At the HISS level, O-vacancy defect near the interface of an amorphous Hf0.5Zr0.5O2 film on amorphous SiO2 (at a depth of 0.3 Å in amorphous Hf0.5Zr0.5O2 from interface 1, with 1 Si and 1 Zr nearest neighbors) (remark: one site in one model; a metastable level in HSE06; the same calculation in HSE06 missed its lab check) shows a transition level above valence band of amorphous Hf0.5Zr0.5O2 (+1/0) of 3.02 eV.